Calculated properties

surface reaction HCOOH* → HCO* + OH* on the (321) facet of Mo precovered with 1.8 acac nm⁻², 1.67 nm² cell, acac: acetylacetonate / harmonic transition-state theory on RPBE//rev-vdW-DF2 (remark: the layer has a lower arrangement that the search missed; any barrier to entering the layer is left out) / log10 of the reactive sticking coefficient at 300 °C, neglecting site blocking by the layer: -1.2
dehydrogenation of the ethyl ligand, Ru(C2H5)Cp(CO)2* → Ru(C2H4)Cp(CO)2* + H*, on Ru(101̄5) bearing 4.1 C₂H₅ per nm², periodic surface cell of 1.69 square nanometres / harmonic transition-state theory on r²SCAN+rVV10//rev-vdW-DF2 (remark: the same calculation in rev-vdW-DF2 missed its lab check on clean surfaces' barriers; any barrier to entering the layer is left out; may be too fast, as any rise to the separated fragments isn't counted) / log10 of the reactive sticking coefficient at 300 °C, neglecting site blocking by the layer: 0.0